Computed values

We ran r2SCAN on La₃RhAg [P1̄] and found that its electrons per atom (filled shells, Ag 4d) is 9.7 and its band centre from the Fermi level (filled shells, Ag 4d) is -4.92 eV. When La3Y2In3 [Immm] is calculated with r2SCAN, the electrons per atom (filled shells, La 5d) is 2.2, the band centre from the Fermi level (filled shells, La 5d) is -1.49 eV, the electrons per atom (filled shells, La 4f) is 0.1, the band centre from the Fermi level (filled shells, La 4f) is -0.87 eV, the electrons per atom (filled shells, Y 4d) is 2.0 and the band centre from the Fermi level (filled shells, Y 4d) is -0.94 eV. We ran r2SCAN on Y₄NiAl₁₂ [Im3̄m] and found that its electrons per atom (filled shells, Y 4d) is 2.6, its band centre from the Fermi level (filled shells, Y 4d) is -2.56 eV, its electrons per atom (filled shells, Ni 3d) is 8.9, its band centre from the Fermi level (filled shells, Ni 3d) is -2.65 eV, its electrons per atom (filled shells, Al 3p) is 2.1 and its band centre from the Fermi level (filled shells, Al 3p) is -3.36 eV. When C₄H₆CuN₃ [I4̄2d] is calculated with r2SCAN+rVV10, the electrons per atom (filled shells, Cu 3d) is 9.7, the band centre from the valence band top (filled shells, Cu 3d) is -1.34 eV, the electrons per atom (filled shells, C 2p) is 2.7, the band centre from the valence band top (filled shells, C 2p) is -6.86 eV, the electrons per atom (filled shells, N 2p) is 3.6 and the band centre from the valence band top (filled shells, N 2p) is -6.19 eV.